According to HSE06-D3(BJ)//r2SCAN+rVV10, the etch step (*Ge)GeF3 + HF(g) + H2O(g) → *GeH + GeF4(g) + H2O(g) (HF breaking the last Ge-Ge back bond, with H2O as the proton's relay; once the site has reacted with 2 HF) on Ge(111) with a monolayer of H (one on each outermost Ge atom) (1.25 nm² cell) (remark: not checked against measurements; a better way to the gas may need less; may include the relief of strain in an etched pit; other bonds change too; the product probably lies well above its usual form) has a combined desorption energy of the two volatile products of 0.89 eV.